Calculated properties

formula & system & theory & remark & electron work function [eV] \\
\hline
TiSSe & isolated sheet, 180°-twisted bilayer, Se-on-S stacking & vdW-DF-cx & - & 5.6 \\
AuInSe2 & sheet & HSE06 & doubtful & 4.2 \\
HgGeSe$_2$ & isolated sheet, bilayer, 180° twist, Se above a hollow site & PBEsol & doubtful & 5.7 \\
TiSe$_2$ & isolated sheet, 180°-twisted bilayer, Se-on-Ti stacking & optB88-vdW & - & 5.6 \\
YCl & isolated sheet, bilayer, 180° twist, Cl on top of Cl & vdW-DF2 & - & 5.0 \\
GeSb$_2$Te$_4$ & isolated sheet, bilayer, 180° twist, Te on top of Te & rev-vdW-DF2 & doubtful & 4.4 \\
PtNiSe$_2$ & isolated sheet, bilayer, 180° twist, Se on top of Se & LDA & doubtful & 5.3 \\
CoTe$_2$ & isolated sheet, two monolayers in the same orientation, tellurium above tellurium & r2SCAN & - & 5.1 \\